Calculated properties

ordered H2Mg0.5Cd0.5O2 (C2/m, monoclinic) by r2SCAN+D3(BJ) (remark: doubtful: it includes the strain energy of another functional's geometry) => mixing energy relative to H2CdO2 and H2MgO2 in the P-3m1 structure 14.90 meV/atom